Computed values

| Compound | Symmetry | Case | Functional | Remark | Result |
|---|---|---|---|---|---|
| ordered Hf0.5Ti0.5Se2 | P-4m2, tetragonal | - | PW91 | doubtful: it includes the strain energy of another functional's geometry | formation energy per atom -0.90 eV per atom |
| Cu7Co | Pmmm, orthorhombic | - | EAM (force field) | without LO-TO splitting | maximum zone-center phonon frequency (no LO-TO splitting) 285 1/cm |
| PbF2 | Fm-3m | started as Aea2 | DFT-PBE | doubtful: it includes the strain energy of another functional's geometry | relative energy vs. the Pnma polymorph -25.80 meV per atom |
| orthorhombic tridymite (SiO2) | C2221, orthorhombic | under biaxial strain of -1% in the (001) plane | DFT-PBE | - | E(ε) − E(0) 0.840 meV per atom; mean in-plane stress (negative in compression) -0.665 GPa |
| LiCuBr2 | P-4m2 | -0.75% biaxial strain in the (001) plane | PBE+D3(BJ) | without LO-TO splitting | maximum zone-center phonon frequency (no LO-TO splitting) 344 1/cm |
| ordered Mg0.5Zn0.5SnO3 | R3, rhombohedral | under biaxial strain of +1.2% in the (0001) plane | DFT-PBEsol | - | mh* (harmonic average over directions) 1.993 m₀; E(ε) − E(0) 3.307 meV per atom; mean in-plane stress (negative in compression) 4.095 GPa |
| RuTiCN | P63mc | at 2 GPa | PET-OMAD-S (machine-learned potential) | - | atomic volume 9.9 A^3/atom |
| FeSi-type RuSi | P213, cubic | under biaxial strain of -1.5% in the (001) plane | DFT-PBEsol | - | atomic volume 12.7 A^3/atom |